Simulation summary

Task: estimate the SevenNet-l3i5 (machine-learned potential) result for the (100) surface of O6ScSr2V (space group No. 87) (11.1 Å thick).
Answer: surface energy per unit area 0.81 J/m^2

Task: estimate the rigid-ion Morse (force field) result for the (110) surface of Li2O3Si (space group No. 36) (14.0 Å thick).
Answer: surface energy per unit area 1.01 J/m^2

Task: estimate the EAM (force field) result for the (001) surface of beta-Co (13.9 Å thick).
Answer: surface energy per unit area 2.47 J/m^2
When Co (Fm-3m) is measured, the mean surface energy is 2.282 J/m² (high temperature, near melting point).

Q: What does r2SCAN give for the (110) surface of V (space group Im-3m) (12.7 Å film) (remark: doubtful: it includes the strain energy of another functional's geometry)?
A: The surface energy per unit area is 2.60 J/m^2.
As measured, V (bcc, Im-3m) has a mean surface energy of 2.5 J/m².

Q: What does PBEsol give for the (11-20) surface of Al2NP (space group No. 160) (10.3 Å thick)?
A: The surface energy per unit area is 0.42 J/m^2.

Q: What does MACE-MPA-0 (machine-learned potential) give for the (010) surface of Au2S3 (space group No. 43) (10.8 Å thick)?
A: The surface energy per unit area is 0.38 J/m^2.

Q: What does PBEsol give for the (100) surface of O4SiTi (space group No. 65) (6.3 Å thick)?
A: The surface energy per unit area is 0.72 J/m^2.

Task: estimate the LDA result for the (11-20) surface of greenockite (CdS) (8.3 Å thick) (remark: doubtful: it includes the strain energy of another functional's geometry).
Answer: surface energy per unit area 0.48 J/m^2

Q: What does PET-MAD-S 1.6 (machine-learned potential) give for the (11-20) surface of ClHLi2 (space group No. 166) (11.6 Å thick)?
A: The surface energy per unit area is 0.31 J/m^2.

Task: estimate the WC result for the (100) surface of Cd3SeTe2 (space group No. 44) (4.5 Å thick) (remark: doubtful: it includes the strain energy of another functional's geometry).
Answer: surface energy per unit area 0.27 J/m^2

Q: What does LDA give for the (111) surface of Au (space group Fm-3m) (12.0 Å film) (remark: doubtful: it includes the strain energy of another functional's geometry)?
A: The surface energy per unit area is 1.22 J/m^2.
When Au (Fm-3m) is measured, the mean surface energy is 1.41 J/m² (near melting point).

Task: estimate the PBEsol result for the (11-20) surface of Al3NP2 (space group No. 156) (3.6 Å thick).
Answer: surface energy per unit area 0.47 J/m^2

Q: What does PET-OMat-S (machine-learned potential) give for the (010) surface of ordered Ta0.5Nb0.5P2 (space group No. 8) (6.5 Å thick)?
A: The surface energy per unit area is 1.67 J/m^2.

Task: estimate the LDA result for the (001) surface of O3PbSe (space group No. 11) (19.2 Å thick) (remark: doubtful: it includes the strain energy of another functional's geometry).
Answer: surface energy per unit area 0.26 J/m^2

Task: estimate the PBEsol result for the (11-20) surface of AlCoNi (space group No. 156) (5.2 Å thick).
Answer: surface energy per unit area 2.01 J/m^2

Q: What does PET-OMat-S (machine-learned potential) give for the (010) surface of Nb2AsP (space group Imm2) (5.1 Å film)?
A: The surface energy per unit area is 2.35 J/m^2.

Q: What does PBEsol give for the (010) surface of Ag2Cu3Al5 (space group C2/m) (4.1 Å film)?
A: The surface energy per unit area is 1.23 J/m^2.

Q: What does PET-OMat-S (machine-learned potential) give for the (001) surface of FeTi2S4 (space group C2/m) (10.0 Å film)?
A: The surface energy per unit area is 1.50 J/m^2.

Task: estimate the MACE-MPA-0 (machine-learned potential) result for the (001) surface of CeO2 (space group No. 141) (5.9 Å thick).
Answer: surface energy per unit area 0.72 J/m^2
Measurements on CeO2 (Fm-3m) find a mean surface energy of 1.16 J/m² (surface enthalpy, anhydrous surface, averaged over facets, calorimetry on nanoparticles).

Q: What does PBEsol give for the (11-20) surface of CuSbSr (space group No. 194) (6.7 Å thick)?
A: The surface energy per unit area is 0.93 J/m^2.

Q: What does EAM (force field) give for the (110) surface of TiNiCu (space group I4mm) (6.6 Å film)?
A: The surface energy per unit area is 1.61 J/m^2.

Q: What does PBE give for the (100) surface of CuBiOTe (space group P4/nmm) (8.1 Å film)?
A: The surface energy per unit area is 0.26 J/m^2.

Task: estimate the PBE result for the (001) surface of rock-salt CTi (12.9 Å thick).
Answer: surface energy per unit area 1.62 J/m^2
In experiments on CTi (Fm-3m), the mean surface energy is 1.19 J/m² (polycrystal).

Task: estimate the PBEsol result for the (001) surface of galena (PbS) (space group No. 225) (8.9 Å thick).
Answer: surface energy per unit area 0.31 J/m^2